DFT results

Q: What does DFT-PBEsol give for Li₂MgBeN₂ (R3m, rhombohedral)?
A: The mean atomic volume is 8.6 Å3/atom.